First-principles data

compound; symmetry; method; formation energy [eV/atom]
Cu3In; I4/mmm; r2SCAN; 0.01
monoclinic NbSn2TeS3Se2; Cm; r2SCAN+D3(BJ); -0.60